At the r2SCAN+rVV10 level, KAgZnS2 (#67) shows a cell volume per atom of 23.5 Å³/atom.

According to DFT (r2SCAN), La3CS2 (#15) has a cell volume per atom of 24.4 Å³/atom.

At the DFT (r2SCAN) level, SrLa3In4 (#123) shows a cell volume per atom of 31.5 Å³/atom.

According to r2SCAN+rVV10, Ba4Cr2US9 (#150) has a cell volume per atom of 24.6 Å³/atom.